{"compound": "rhombohedral Ga₄Pd₂RhBa", "space_group": "R3̄m", "system": "neutral Ga vacancy (13-fold site), 32-atom cell", "method": "r²SCAN", "mean radial displacement of the defect's first coordination shell (positive outward) [Å]": -0.034, "greatest distance moved by any host atom [Å]": 0.126}
{"compound": "BaCu4P2", "space_group": "R-3m", "system": "Cd substituting for Cu (6-fold site), 1 in 16", "method": "r²SCAN", "lattice parameter a [Å]": 4.109, "unit cell dimension c [Å]": 24.53, "⟨dNN⟩ (dopant site, 6-fold coordination) [Å]": 2.685, "atomic volume change ΔΩ/Ω0 [%]": 2.860}